Calculations on diffusion of the pair of substitutional Sb and a vacancy on Si sites along the (011) twin boundary in MnP-type NiSi with r2SCAN (remark: not checked against measurements) yield a segregation energy of the defect from the NiSi lattice interior (negative = trapped at the boundary) of -0.27 eV.